First-principles data

- 4H-SiC (space group P6_3mc, hexagonal), Cr at the Si position, 4H polytype, charge -2, spin 2, on the quasi-cubic site of Si, about C3v symmetry, nucleus: C with 4 Si at 1.86 to 1.90 Å, 4.78 Å from the atom with the most spin, mean of 6 alike: r2SCAN on HSE06 geometries Voronoi spin population of the atom 0.012 electrons
- ZrO2 with the monoclinic P21/c structure, Co acceptors on 6.25% of the cation sublattice, O-site vacancies (3.12%) providing charge compensation, zero stress, one Zr30Co2O62 special quasirandom structure (SQS): DFT (LDA) (remark: the gap is narrow, which makes responses unsure) εr^S (static, mean) 19.1, lowest principal clamped static permittivity ε^S 16.0, intermediate principal static κ at fixed strain 20.0, largest principal static dielectric constant at fixed strain 21.3
- an O vacancy holding one H in amorphous In-Ga-Zn oxide (In:Ga:Zn = 1:1:2): HSE06 (relaxed in HSE06) (remark: a learned potential made the glass; not checked against measurements; the RPA puts such levels lower in energy; some of its traps are shallow in r2SCAN, and may ionise in a larger cell) site-to-site variation (standard deviation) of the +1/-1 defect level 0.25 eV, σ[ε(+1/-1)] over sites, any downhill hops included for each charge state 0.28 eV
- amorphous SiO2 with 4.1 OH per 100 Å² of surface, MoF6 adsorbed on a full inhibitor layer of trimethoxy(propyl)silane (bound by Si(nPr)(OMe)3 + H* → SiC5H13O2* + CH4O; 2.8 per nm²), at a gas pressure of 10 Pa, in a 1.45 nm² simulation cell: transition-state theory on r2SCAN+rVV10 (remark: not checked against measurements; one patch of a glass that a learned potential made; the slab has a lower form; with estimated vibrations) log10(equilibrium coverage) of the molecularly adsorbed species at 400 °C, as a fraction of sites and with reactions neglected -9.8
- 180° domain wall on the (11-20) plane in wurtzite Al0.958Sc0.042N, armchair inversion domain boundary, single random configuration of 240 sites: PBEsol on r2SCAN+rVV10 geometries (remark: not checked against measurements) domain wall formation energy per unit area 277 mJ/m², mean energy barrier for one-step propagation of a planar domain wall 267 mJ/m²
- F⁻-assisted Ge–Si bond oxidation by H2O2 in water for the GeH2(SiH3)-SiH3 cluster model of SiGe, 3 more explicit waters, c(etchant) = 1 mol/L, etchant preassembled, oxidation in multiple steps: PBE0-D3(BJ)/SMD//B3LYP-D4 (remark: this method missed its lab check) Gibbs energy of the fourth transition state relative to the separated reactants (Ge-O forms, O-O breaks and H transfer, 25 °C) 97.5 kJ/mol, ΔG(separated reactants → product complex) at 25 °C -369.4 kJ mol⁻¹
- single I_Al defect in the first atomic layer of IrAl(110) (Al/Ir termination), iodine relaxes away from the ideal site: BEEF-vdW on rescaled rev-vdW-DF2 geometries (remark: the same calculation in rev-vdW-DF2 missed its lab check on pure metals) substitution energy of I for Al (I referenced to gas-phase HI minus ½ H2, Al to solid Al) 1.16 eV, seg. energy (ref. like site at depth 4.4 Å, negative favors this site) -6.21 eV
- neutral hydrolysis of the SiHF-Si backbond in water on an edge of the H-capped Si10 cage model of Si(100), pure water, 3 explicit water molecules added, via the associative pathway: r2SCAN-D4/SMD//B3LYP-D4 (remark: this method missed its lab check) Gibbs free energy of association of the separated reactants into the reactant complex at 25 °C 25.8 kJ mol⁻¹, Gibbs free energy of the first transition state (Si-O bond formation and 2 H transfers) relative to the separated reactants at 25 °C 57.6 kJ mol⁻¹, free energy of intermediate 1 (adduct) at 25 °C with respect to the separated reactants 51.1 kJ mol⁻¹, Gibbs free energy of TS2 (Si–Si bond cleavage) relative to the separated reactants at 25 °C 71.6 kJ mol⁻¹, G(INT2) − G(separated reactants) at 25 °C (bond broken, new group on the center) 57.9 kJ mol⁻¹, G(TS3, 2 H transfers) − ΣG(isolated reactants) at 25 °C 52.7 kJ mol⁻¹
- amorphous In-Ga-Zn oxide (In:Ga:Zn = 4:1:1), O atom (bonded to 2 Ga and 1 Zn at 1.93 to 2.02 Å), defect-free, quenched sample 1: DFT (r2SCAN) (remark: such values missed their lab check; a learned potential made the glass) oxygen-17 quadrupolar coupling C_Q 3.66 MHz, asymmetry parameter η of the electric field gradient tensor 0.81
- AlN in the NaCl (B1) structure containing 8.33% lanthanum on the metal sites, zero stress, one Al44La4N48 special quasirandom structure (SQS): HSE06 on r2SCAN+rVV10 geometries (remark: the same calculation in r2SCAN+rVV10 missed its lab check) energy relative to the wurtzite phase 439.9 meV per formula unit
- Pt (space group Fm-3m), free-standing 2.26 nm thick (111) film, 10 atomic layers, 300 K, current along [10-1]: r2SCAN on rescaled PBEsol geometries (remark: not checked against measurements) ballistic-limit G/W (chemical potential shift Δμ = -0.2 eV) 52.8 G₀/nm, ballistic-limit G/W (chemical potential shift Δμ = -0.1 eV) 55.1 G₀/nm, ballistic-limit G/W (chemical potential shift Δμ = +0.1 eV) 44.9 G₀/nm, ballistic-limit G/W (chemical potential shift Δμ = +0.2 eV) 39.2 G₀/nm
- 2H-WSe2 (space group P63/mmc), O on Se's site next to P on Se's site, 2H polytype, at the measured lattice, charge -1, atom: O with 3 W at 2.07 to 2.08 Å, part of the defect: r2SCAN ΔSCF (remark: such values missed their lab check) O 1s XPS chemical shift vs. O on the Se site (q = 0) -0.48 eV, initial-state contribution to the O 1s core-level shift relative to substitutional O on the Se site in charge state 0 -0.48 eV, core-hole screening contribution to the O 1s binding-energy shift with respect to substitutional O_Se with charge 0 0.00 eV
- Mo (110), bare, reaction C5H7O2* + H2O → Hacac + OH* at a full inhibitor layer of acetylacetone (enol) (bound by Hacac → C5H7O2* + ½ H2; 3.3 per nm²), 1.54 nm² supercell: optB88-vdW//r2SCAN+rVV10 (remark: r2SCAN+rVV10 missed its lab check on layers' densities and losses; a higher saddle may lie on the way; the reference surface relaxed to a lower form) energy of the transition state with respect to the separated reactants 0.51 eV
- indium gallium oxide (amorphous, 2 In per 1 Ga), H atom (neighbours In at 1.88 Å (which has 5 O), In at 1.93 Å (5 O); nearest O at 2.80 and 2.83 Å) at an O vacancy holding one H (charge 0; as H on metal; the missing O was bonded to 2 In and 1 Ga; nearest metals In at 1.9 Å, In at 2.0 Å, Ga at 2.7 Å, In at 3.4 Å and In at 3.6 Å): HSE06 on r2SCAN geometries (remark: a learned potential made the glass; it may ionize in a larger cell; this form is never the stable one in HSE06) atomic s spin population ρs in the PAW sphere 0.005 electrons
- α-SnO (space group P4/nmm), vanadium (V, which isn't a vacancy) on Sn's site: hybrid DFT (HSE06) minimum V–O interatomic distance in charge state 0 1.98 angstrom, displacement of V from the lattice site in charge state 0 0.50 angstrom
- Mo5Si3 (space group I4/mcm, tetragonal), C at the Si position, Si (4a) site: RPBE (remark: not checked against measurements) ΔEf relative to the most stable C site (Mo-rich limit set by E_f = 0 for a native defect) 0.14 eV, ΔEf relative to the most stable C site (Si-rich limit set by E_f = 0 for a native defect) 1.06 eV, ΔEf relative to the most stable C site (midpoint chemical potentials) 0.23 eV
- bare Cu(111), surface Cu atom (bonded to 9 Cu, and to Cl of the adsorbate; level with the adsorbate-free surface's top heavy atom; one of 3 alike) beside reacted SiCl2 (split into ClSi (on Cu) and Cl (on Cu)), coverage 1.14 per nm²: r2SCAN ΔSCF on r2SCAN+rVV10 geometries (remark: its lab check passed, but had no case like this; other products may be lower) binding energy Eb of the copper 2p3/2 level with respect to the Fermi energy after calibration to one experimental line 932.56 eV, EB(Cu 2p3/2) − EB(substrate Cu 2p3/2) -0.24 eV, initial-state Cu 2p3/2 chemical shift referenced to the substrate signal -0.34 eV, Cu 2p3/2 XPS shift due to final-state effects, measured from the substrate's own peak 0.10 eV
- O vacancy with added NH near the a-HfO2/a-In2O3 interface, in the amorphous HfO2, 5.4 Å away from interface 1: DFT (r2SCAN) (remark: one site in one model; shallow levels aren't counted; the passivant doesn't stay bonded at the defect; a nearby site is lower; a lower state of another sort isn't counted; includes a wider rearrangement of the stack) stable charge state q at EF = EV (amorphous In2O3) 4 e, stable charge state at the CBM of amorphous In2O3 0.00 e
- the gas-phase dissociation RhMeCl2 → RhCl2 + CH3: PBE0-D3(BJ)//ωB97X-D3(BJ) (remark: not checked against measurements; a ground state's spin is unsure) bond dissociation energy (BDE) at 0 K 1.94 eV
- Cu2O (space group Pn-3m, cubic), interstitial Cr atom, using elemental reference phases for the atomic chemical potentials: rev-vdW-DF2 with HSE06 band edges (remark: a lower state may be missing; not checked against measurements) formation energy with the Fermi level at midgap 2.15 eV, ground-state defect charge for EF − EV = Eg/2 0.00 e
- monoclinic ZrO2(010) sandwiched between TiN(001) electrodes with an excess of 5.5 O atoms/nm², Ti atom (bonded to 1 O at 1.76 Å and 5 N at 2.04 to 2.31 Å; bonded to the added O; in the electrode's outer plane) at interstitial O (1.8 Å into the monoclinic ZrO2(010) from the electrode's outer plane) in a stack: r2SCAN ΔSCF (remark: atoms' shifts narrowly missed their lab check; one small model of the interface; includes a wider rearrangement of the stack) ΔEB(Ti 2p) relative to the same atom in the defect-free system -0.14 eV
- the gas-phase dissociative electron attachment e⁻ + AlMe2(OiPr) → AlMe(OiPr) + CH3⁻: PBE0-D3(BJ)//ωB97X-D3(BJ) (remark: not checked against measurements) thermochemical threshold at 0 K 3.45 eV
- amorphous phase of In-Ga-Zn-O with 1:1:4 cation stoichiometry, Zn atom (bonded to 4 O; 2.97 Å from the defect) at interstitial H (charge -1; as H on metal; nearest metals Ga at 1.6 Å, Zn at 2.6 Å, Zn at 2.9 Å, Zn at 3.0 Å and Zn at 3.0 Å): HSE06 on r2SCAN geometries (remark: such values missed their lab check; a learned potential made the glass; usually not the lowest form at this charge) ⁶⁷Zn quadrupolar coupling constant C_Q -23.5 MHz
- C-type Dy2O3, In at the Dy position, at the 8a Wyckoff position with 6 O nearest neighbours, average distance 2.28 Å: G0W0 from r2SCAN + r2SCAN relaxation energies (remark: the host's gap may be too narrow; not converged with the cell's size; not checked against measurements; 4f levels left out) E(0/-2) - E_VBM 4.96 eV
- Si(111) with one H on each top Si atom, etch step (*Si)3SiH + CF2(g) → (*Si)2SiH-CF2-*Si (CF2 inserting into the Si-Si back bond), 1.15 nm² surface cell: transition-state theory on ωB97M-V//r2SCAN+rVV10 (remark: r2SCAN+rVV10 missed its lab check on barriers) log10 of the rate per empty site in s⁻¹ for gas-phase reactant at 1 Torr crossing the barrier at 25 °C -14.4, log10 of the rate per empty site in s⁻¹ for gas-phase reactant at 1 Torr crossing the barrier at 250 °C -7.8, log10 of the rate per empty site in s⁻¹ for gas-phase reactant at 1 Torr crossing the barrier at 600 °C -4.2, log10 of the rate coefficient in s⁻¹ for crossing the activation barrier from the adsorbed state, 25 °C -6.1
- (001)-oriented SrRuO3/P4mm-BaTiO3/SrRuO3 heterostructure with RuO2-terminated electrodes under short-circuit boundary conditions, 13-cation-layer film, BaO termination, SrRuO3 (cubic perovskite) strained to the film lattice, abrupt monodomain model: r2SCAN+rVV10 (remark: not checked against measurements; sensitive to spin) D at the film center 13.6 μC cm⁻²
- c-In2O3, complex of Ti at the In position and an In monovacancy, charge -1, spin 1/2, on the In site with 6 O at a mean 2.18 Å and the In site with 6 O at a mean 2.19 Å, about C1 symmetry, nucleus: O with 3 In at 2.11 to 2.12 Å, 3.04 Å from the atom with the most spin: hybrid DFT (HSE06) (remark: this charge is never the stable one) principal component of A(¹⁷O) with the smallest absolute value -2.99 MHz, ¹⁷O A-tensor eigenvalue of intermediate magnitude -3.01 MHz, largest-magnitude principal value of the ¹⁷O hyperfine tensor -21.5 MHz, core-polarization contribution to the ¹⁷O isotropic hyperfine coupling constant 5.17 MHz
- the gas-phase ligand exchange SiHCl3 + Al(N(CH3)2)3 → SiCl3N(CH3)2 + AlH(N(CH3)2)2: ωB97M-V//ωB97X-D3(BJ) (remark: not checked against measurements) ΔH_rxn at 298 K -1.4 kJ mol⁻¹, molar Gibbs energy change on reaction at 100 °C and a pressure of 1 bar -10.7 kJ mol⁻¹, molar Gibbs energy change on reaction at 200 °C and a pressure of 1 bar -13.1 kJ mol⁻¹, molar Gibbs energy change on reaction at 300 °C and a pressure of 1 bar -15.6 kJ mol⁻¹, molar Gibbs energy change on reaction at 400 °C and a pressure of 1 bar -18.0 kJ mol⁻¹
- ferroelectric orthorhombic ZrO2, C at the Zr position, under the most favourable growth conditions for the dopant, Δμ_C = -1.89 eV and Δμ_Zr = -8.99 eV relative to the elemental phases: r2SCAN with HSE06 band edges (remark: not checked against measurements) formation energy with the Fermi level at midgap 1.99 eV
- interstitial C near the interface of SiO2 on 4H-SiC(1-100), 3.9 Å into the 4H-SiC from interface 1, bonded to 1 C + 2 Si at charge +2, bonded to 1 C + 3 Si at charge -2: HISS (remark: one site in one model; the same calculation in HSE06 missed its lab check) thermodynamic transition level ε(+2/+1) relative to the 4H-SiC valence band maximum 1.00 eV, thermodynamic transition level ε(+1/0) relative to the 4H-SiC valence band maximum 1.76 eV, thermodynamic transition level ε(0/-1) relative to the 4H-SiC valence band maximum 2.83 eV, thermodynamic transition level ε(-1/-2) relative to the 4H-SiC valence band maximum 3.37 eV
- Pca21-phase ZrO2 doped with 3.12% La and 3.12% Y (cation-site basis) and containing 1.56% compensating O vacancies (O-site basis), fully relaxed (zero stress), one Zr30LaYO63 SQS realization, single ferroelectric domain, Voigt axes 1 ∥ long lattice vector and 3 ∥ P counted from fluorite: DFT (r2SCAN) (remark: not checked against measurements) second-order elastic constant C44 81 GPa, second-order elastic constant C55 75 GPa, second-order elastic constant C66 107 GPa
- c-CeO2(110) (fluorite, Fm-3m, free-standing slab, 8 cation layers), 2 × (O → NH) per face per cell, cell area 42 Å²: r2SCAN+rVV10 (remark: not checked against measurements; sensitive to the arrangement of H) unsigned vacuum potential jump ΔV_vac between opposite faces 0.00 eV, ΔIP vs. bare film (bulk VBM reference, mean of both surfaces) 0.00 eV